First-principles data

Calculations on the (101) surface of Ti5Rh4Pt (P4/mmm) (5.7 Å film) with PBEsol yield an electronic DOS in a window of about ±0.2 eV centered on the Fermi energy of 1.215 states/eV per atom.

With r2SCAN+SOC, we obtain for La<sub>2</sub>ScAg(110) surface (P4mm) (20.1 Å film) an electronic DOS in a window of about ±0.2 eV centered on the Fermi energy of 1.260 states/eV per atom.

Calculations on YSc<sub>2</sub>Cu(110) surface (Cmcm) (12.7 Å film) with mBEEF yield an electronic DOS in a window of about ±0.2 eV centered on the Fermi energy of 1.158 states/eV per atom.

With WC, we obtain for the (010) surface of HfTiN2 (Pmmn) (4.4 Å film) an electronic DOS in a window of about ±0.2 eV centered on the Fermi energy of 0.458 states/eV per atom.